In2AlN3 (P-3m1), (11-20) surface, 9.4 Å film by HISS -> calculated Eg 0.68 eV
W3S2Te2Se2 (No. 44) by rev-vdW-DF2 -> ΔHf -0.47 eV per atom
LuVO3 perovskite (100), d_slab = 8.3 Å by HSEsol -> magnetic moment per atom 0.40 μ_B/atom
RuCo4Ni3 (Pmm2), (110) surface, 6.1 Å film by r²SCAN (remark: doubtful) -> γ_surf 2.17 J/m²
neodymium rhodium silicide NdRhSi3 (No. 107), Ge_Si (4-fold site), 16.7% Ge substitution by GGA-PBEsol -> unit-cell edge length a 4.199 angstrom, lattice parameter c 9.806 angstrom, average distance from the dopant site to its 4 nearest neighbors 2.503 angstrom, change in average atomic volume 1.876 %
Au3Ag2In (P-6m2), (11-20) surface, 5.9 Å film by HSE (remark: doubtful) -> density of electronic states g(E) within roughly 0.2 eV on either side of the Fermi level 0.223 states/eV per atom
A15 Fe (Pm-3n), neutral Fe vacancy (12-fold site), 32-atom cell, from the pure elements by r²SCAN -> formation energy E_f 2.08 eV
BaRh2In (R-3m), (11-20) surface, 9.2 Å film by HSE (remark: doubtful: it includes the strain energy of another functional's geometry) -> γ_surf 0.93 J/m²
tin platinum selenide Sn4PtSe10 (No. 164), Pt_Sn (q = 0) (site 1 of 2), 45-atom host supercell, chemical potentials taken from the elemental phases by HSE (remark: doubtful: it includes the strain energy of another functional's geometry) -> formation energy E_f -0.67 eV
BaPdZnAl (R3m), (11-20) surface, 10.9 Å film by HSE (remark: doubtful: it includes the strain energy of another functional's geometry) -> γ_surf 0.78 J/m²
ZnN6 (P1), In substituting for Zn, 1 in 4 by r²SCAN -> net magnetic moment of the simulation cell (spin only) 1 μB, highest spin moment of any atom 0.202 μB
CsTlCu2Ti2Se6 (No. 6) by BEEF-vdW (remark: doubtful: it includes the strain energy of another functional's geometry) -> enthalpy of mixing ΔH_mix from the P21/m end members TlCuTiSe3 and CsCuTiSe3 5.388 meV atom⁻¹
titanium nickel antimonide TiNiSb (No. 216), Pt_Ni, 1/8 substitution by TM -> density of electronic states g(E) within roughly 0.4 eV on either side of the Fermi level 1.156 states/eV per atom
NiBi2F8, Sn substituting for Bi in a sheet, 1 in 6 by HISS (remark: not the ground state; doubtful) -> ionisation energy 7.45 eV
Zr3S2Se4, Vac_Se (q = 0) (site 2 of 2) in a sheet, 27 atoms per supercell by r²SCAN -> thickness between the outermost atoms 3.354 angstrom, mean outward relaxation of the nearest neighbours around the defect 0.325 angstrom, maximum host-atom displacement Δr_max 0.330 angstrom
ordered CdSe0.625Te0.375 (No. 156), Vac_Se (q = 0) (site 4 of 5), 48 atoms per supercell by r²SCAN -> mean outward relaxation of the nearest neighbours around the defect -0.418 angstrom, maximum host-atom displacement Δr_max 0.912 angstrom
iron nickel germanide FeNi6Ge (No. 123), Vac_Ni (q = 0) (next to 4 Fe and 8 Ni), 32-atom host supercell, chemical potentials taken from the elemental phases by BEEF-vdW (remark: doubtful: it includes the strain energy of another functional's geometry) -> formation energy E_f 1.64 eV
MgLa2YO (P4/mmm), neutral La-on-Mg antisite, 40-atom cell, from the pure elements by PET-OMAD-S (machine-learned potential) -> formation energy E_f 0.28 eV
thorium copper phosphide ThCu2P2 (No. 164), (11-20) slab, d_slab = 5.9 Å by HSE12s -> calculated lowest direct band-gap energy E_dir 0.740 eV
lutetium polonide (No. 225) by GGA-PBEsol -> calculated Eg 0.00 eV
V6PtNi (Pm-3) by optB88-vdW -> density of electronic states g(E) within roughly 0.4 eV on either side of the Fermi level 1.281 states/eV per atom
zinc-blende GaAs (F-43m), In substituting for Ga, 1 in 27 by GGA-PBEsol -> substitutional energy 0.41 eV
In2Al2Ga2Te5Se (Cm) by DFT-LDA -> calculated Eg 0.89 eV
indium gallium aluminum phosphide In3GaAl2P6 (No. 6), Vac_P (q = 0) (site 6 of 6), 24-atom host supercell, chemical potentials taken from the elemental phases by revTPSS (remark: doubtful: it includes the strain energy of another functional's geometry) -> formation energy E_f 3.43 eV